DFT results

According to r2SCAN ΔSCF, N on Ge's site next to interstitial H in diamond-cubic Ge (Fd-3m) (at the measured lattice, charge 0, atom: Ge with 1 N at 2.08 Å and 3 Ge at 2.43 to 2.51 Å, 2.1 Å from the defect) (remark: such values missed their lab check; one k-point can split like atoms by about 0.3 eV) has a Ge 2p core-level shift relative to the perfect crystal of 0.56 eV, an initial-state term of ΔE$_{B}$(Ge 2p) (defective minus perfect crystal) of 0.51 eV and a final-state term of the Ge 2p CLS (referenced to the defect-free bulk) of 0.05 eV.